Calculated properties

[the learned potential PET-MAD (on structures that it relaxed and DFT didn't)] rock-salt CsH (Fm-3m), ion: H, by: vacancy: H vacancy migration barrier from a machine-learned potential = 0.35 eV, ML-potential V_H diffusion barrier E_mig for transport in all three directions = 0.35 eV
[the learned potential PET-MAD (on structures that it relaxed and DFT didn't)] perovskite CsCaH3 (Pm-3m, cubic), ion: H, by: vacancy: H vacancy migration barrier from a machine-learned potential = 0.51 eV, ML-potential V_H diffusion barrier E_mig for transport in all three directions = 0.51 eV
[the learned potential PET-MAD (on structures that it relaxed and DFT didn't)] Mg2FeH6 (Fm-3m), ion: H, by: vacancy: H vacancy migration barrier from a machine-learned potential = 0.62 eV, ML-potential V_H diffusion barrier E_mig for transport in all three directions = 0.62 eV